Computed values

formula  space group  theory  bulk modulus B [GPa]
CaRhAu  Imma, #74  r2SCAN meta-GGA  116
Cr(SO4)F  P-1, #2  r2SCAN+U  61
YZr5  Amm2  r2SCAN meta-GGA  82
MgZrZn2  P4/mmm  r2SCAN meta-GGA  89
RbCr5Te8  C2/m  r2SCAN+rVV10  40
Sc4CoIr2Zn  R-3m  r2SCAN meta-GGA  131
Sc4Pd3Pt2  C2/m, #12  r2SCAN meta-GGA  131
Mn2O(PO4)  Pnma  r2SCAN+U  110